Crystal  Symmetry  Case  Functional  Result
alpha-quartz SiO₂  P3₂21  complex of As on the Si site and an interstitial H atom, charge 0, C1 symmetry, atom: the defect's H, with 1 O as neighbours  r2SCAN meta-GGA  highest single-atom vibrational wavenumber with all other atoms frozen 3475 1/cm; Einstein wavenumber along the intermediate principal axis (all other atoms fixed) 890 1/cm; Einstein wavenumber along the softest principal axis (all other atoms fixed) 642 1/cm
4H-SiC  P6₃mc  F on the C site, 4H polytype, charge +3, Cs symmetry, atom: the defect's F, with 4 Si as neighbours  r2SCAN meta-GGA  highest single-atom vibrational wavenumber with all other atoms frozen 251 1/cm; Einstein wavenumber along the intermediate principal axis (all other atoms fixed) 222 1/cm; Einstein wavenumber along the softest principal axis (all other atoms fixed) 208 1/cm
diamond cubic Si  Fd-3m  Sn on Si's site next to interstitial F, charge -1, C3v symmetry, atom: the defect's F, with 1 Si as neighbours  PBEsol at r2SCAN's lattice  Einstein frequency along the stiffest axis (all other atoms fixed, 64-site supercell, single k-point) 315 1/cm